## TaNb3C2N2 [P3m1]
r²SCAN+rVV10 results
DOS near EF (about ±0.2 eV): 0.487 states/eV per atom

## Ir2Ni [Cmcm]
HSE06 results
Debye temperature ΘD from the average sound velocity: 427.4 K

## CO2 (carbon dioxide) [Pbcn], at 4 GPa
r²SCAN+D3(BJ) results
electron effective mass m*: 0.79 m₀

## Fe3AlN4 [R3m]
LDA results
remark: doubtful: it includes the strain energy of another functional's geometry
E_f: -0.7 eV/atom